hexagonal CsSe3Ta (No. 194) was studied in r2SCAN meta-GGA, where its formation energy equals -1.16 eV atom⁻¹. Within r2SCAN+rVV10, orthorhombic Li2MnO4V (No. 74) is found to have a formation energy of -2.39 eV atom⁻¹.